DFT results

Sc3GaAl2N6 (space group P-3m1), neutral Sc-on-Ga antisite, 48-atom cell, from the pure elements / HSE06 (remark: doubtful: it includes the strain energy of another functional's geometry) / formation enthalpy: -3.72 eV
HfMoO4 (space group I41/amd), (110) surface, 7.0 Å film / HISS / calculated VBM–CBM gap: 3.59 eV
Ba3In2BiSb3 (space group Cm) / r2SCAN / enthalpy of formation: -0.90 eV per atom
alpha-Ga2O3 (space group R-3c), W substituting for Ga, 1 in 16 / HSE06 (remark: doubtful: it includes the strain energy of another functional's geometry) / ΔE_sub: 2.89 eV
LaPd2Ga (space group R-3m, rhombohedral) / HISS / calculated VBM–CBM gap: 0.00 eV
Zr4TaN4 (space group I4/m, tetragonal), (001) face, 6.9 Å thick film / HISS / calculated VBM–CBM gap: 0.00 eV
Hg5ZnS6 (space group P3m1, trigonal), neutral V_S (site 2 of 6), 36-atom supercell, elemental reference states / PBEsol / formation enthalpy: 1.41 eV
Hf5NbN6 (space group P-6m2), C substituting for N (site 3 of 3), 1 in 24 / MACE-MPA-0 (machine-learned potential) / ΔE_sub: 1.56 eV
HfFeNiSi2 (space group I-4m2, tetragonal), (100) face, 7.4 Å thick film / BEEF-vdW / calculated VBM–CBM gap: 0.00 eV
LaZnSi (space group P63/mmc, hexagonal), neutral Zn_i, 24-atom supercell, elemental reference states / r2SCAN+SOC / formation enthalpy: 1.27 eV
BaPd2Ga (space group P63/mmc, hexagonal), (10-10) face, 7.6 Å thick film / HSE06 / vacuum work function: 3.01 eV
MgCdHg2S4 (space group P-4m2, tetragonal) / PBEsol+D3 (remark: doubtful: it includes the strain energy of another functional's geometry) / mixing energy relative to MgCd3S4 and MgHg3S4 in the P-4m2 structure: -0.360 meV/atom